Computed values

the reaction 1/2 [RhCl(CO)2]2(g) + 3/2 [Al(CH3)2Cl]2(g) + 2 H2(g) → RhAl(s) + 2 Al(CH3)Cl2(g) + 2 CO(g) + 4 CH4(g)
functional: optB88-vdW//rev-vdW-DF2
remark: this method missed its lab check, putting depositions too far uphill
electronic reaction energy: -1.88 eV
reaction free energy with each gas at 1 bar (200 °C): -4.32 eV
reaction free energy with each gas at 1 bar (300 °C): -4.85 eV
reaction free energy with each gas at 1 bar (400 °C): -5.36 eV

Ba-substituted polar orthorhombic HfO2 with Ba on 3.12% of cation sites and 1.56% of the O sites vacant to compensate it, (111) layer, +3% biaxial strain, one quasi-random Hf31BaO63 structure, lowest polarization-inversion path found with no constraint on the path, 32 formula units
functional: DFT-LDA
remark: not checked against measurements; the path passes a structure below both polar states
switching barrier: 15.7 meV per formula unit

slab model of the orthorhombic Pca21 Hf0.5Zr0.5O2 (010) surface (free-standing, 8 cation layers), P along c, Hf and Zr ordered on alternate planes, F substituted for 2 O per 27 Å² on each face, 2 F per O removed
functional: r2SCAN+rVV10
remark: not checked against measurements
polar displacement in the film's middle as a share of the bulk's (along the bulk's direction): 80 %
polar displacement of the cations relative to the anions in the film's middle (in-plane magnitude): 0.232 Å
polar displacement of the cations relative to the anions in the film's middle (out-of-plane magnitude): 0.000 Å

clean Si(001)-(2×1) surface, band of the rock of SiH2 bonded to C and Ge (mixed with the rock of CH3 bonded to Si; one mode per cell) at the reacting site after the step SiH3CH3(g) → SiH2CH3* + H* (at the two atoms of one dimer (bare Si and bare Ge)), supercell cross-section 2.4 nm²
functional: r2SCAN+rVV10
remark: not checked against measurements; this method's intensities are noisy on Si and Ge, and weak ones by twofold or more; the product may have lower forms
infrared intensity (per cell, field normal to the surface): 1.1 km/mol